First-principles data

According to HISS, H_i near the SiO2/GaN interface, both polar faces of GaN (0.1 Å deep in a-SiO2 from interface 2 with the (000-1) N face of GaN, coordination 1 N (q = +1), 1 Si (q = -1)) (remark: one site in one model; shallow levels aren't counted) has a stable charge state at the VBM of GaN of 1 e and a q(EF = E_CBM), GaN of -1 e.